Calculated properties

tetragonal HfZrCo4Si2 [P4/mmm]; r2SCAN; V/N: 13.1 Å^3/atom
MnN [Fm-3m], no spin; r2SCAN; V/N: 7.9 Å^3/atom